First-principles data

r2SCAN gives RuCoPbO$_{6}$ (P312) (pressurized to 8 GPa) (remark: without LO-TO splitting) a highest optical phonon frequency at Γ of 693 cm^-1.